First-principles data

compound	case	functional	remark	ΔE‡ (from the adsorbed state) [eV]
OH-terminated α-cristobalite SiO2(101), 4.9 single SiOH/nm²	reaction O-Y(MeCp)2* + O3 → O-Y(MeCp)(MeCpO3)* (oxidant's insertion; following O-H* + Y(MeCp)3 → O-Y(MeCp)2* + MeCpH; the grafted Y is bonded to one O and one OH of the surface), periodic surface cell, 1.63 nm²	HSE06-D3(BJ)//r2SCAN+rVV10	not checked against measurements; an electron probably moves on adsorption; its electronic state is in doubt; one determinant describes ozone poorly; the surface has already gained unpaired spins	0.28